[GGA-PBEsol] Ti₄Ta₂HfVSi₈ (space group #65): Hf–neighbour distance averaged over the 12 closest atoms = 2.805 Å
[GGA-PBEsol] VWCo₂Si₂ (space group #26): a-axis lattice constant = 3.530 Å, lattice parameter b = 6.814 Å, unit-cell parameter c = 5.972 Å
[r²SCAN+rVV10] ullmannite-type PdSbS (space group P213), (001) surface, 12.5 Å film: E_vac − E_CBM = 4.94 eV
[HSE06 hybrid DFT] BiSbTe3 (space group P2/m): computed smallest valence-to-conduction band gap at the same k-point = 0.338 eV
[PET-MAD-S 1.6 (machine-learned potential)] In4AlGaAs6 (space group C222): cell volume per atom = 26.5 Å^3/atom
[SevenNet-l3i5 (machine-learned potential)] VSnS₃Se (space group #8) (remark: doubtful: it includes the strain energy of another functional's geometry): ΔE_f = -0.50 eV per atom
[SevenNet-0 (machine-learned potential)] PdSi (space group #198), Ge_Si center, 1 in 16: substitution energy = 0.01 eV
[r2SCAN meta-GGA] HfZrC₂ (space group #187), (112̄0) face, 6.7 Å film: work function = 3.60 eV
[MACE-MPA-0 (machine-learned potential)] NiAsP (space group #29): K_0 = 133 GPa
[GGA-PBEsol] Ti₄Pt₄SnPb₃ (space group #215): longitudinal sound velocity v_l (polycrystalline) = 4.192 km/s, polycrystalline shear wave velocity = 2.055 km/s, Debye temperature (elastic) = 252.4 K
[GGA-PBE] FeYAsS (space group #129), (100) face, 6.7 Å film (remark: doubtful): DOS near E_F (about ±0.2 eV) = 0.392 states/eV per atom, spin polarization P close to the Fermi level = 0.22 %
[PET-OMat-S+D3(BJ) (machine-learned potential)] BiSbSeTe2 (space group R3m): K_0 = 36 GPa
[DFT-LDA] monoclinic GaTe (space group C2/m), sheet, 1 layer: E_vac − E_CBM = 3.61 eV
[LAK] TiCoBi (space group #216), (110) face, 4.2 Å film: ionization potential (IP) = 4.14 eV
[GGA-PBE] LaTiSi₂ (space group #26), (010) face, 18.9 Å film: computed E_gap = 0.00 eV
[GGA-PBE] Cd₂SeTe (space group #156), Sb_Se center (site 3 of 3), 1 in 9 (remark: doubtful: the moment doesn't fit the electron count, so bands are partly filled on this k-mesh): net μ_spin per cell = 0.556 Bohr magnetons, largest single-site spin moment (m_max) = 0.081 Bohr magnetons
[GGA-PBEsol] W₃Mo₂ (space group #139), Cr_Mo center, 1 in 10: substitution energy = 0.35 eV
[GGA-PBE] ZrTi₃O₈ (space group #21), Hf_Ti center (site 1 of 2), 1 in 9 (remark: doubtful): substitution energy = -1.39 eV
[GGA-PBE] cubic antiperovskite Ca₃SiO: K_0 = 60 GPa
[DFT-LDA] GeSi₁₁ (space group #25), V_Si⁰ center (site 3 of 7), 24-atom cell: largest single-site spin moment (m_max) = 0.000 Bohr magnetons
[GGA-PBE] MnP-type RhGe, (100) face, 8.6 Å film: work function = 4.61 eV
[PBE+D3(BJ)] Ga₂AsBi (space group #160), Te_As center, 1 in 13 (remark: doubtful: it includes the strain energy of another functional's geometry): substitution energy = 0.11 eV
[GGA-PBE] CoNi₂Si₆ (space group #71), (001) face, 17.1 Å film: DOS near E_F (about ±0.2 eV) = 0.177 states/eV per atom
[r²SCAN+D3(BJ)] SnSSe (space group P3m1), sheet, 3 layers (remark: doubtful): E_vac − E_CBM = 5.23 eV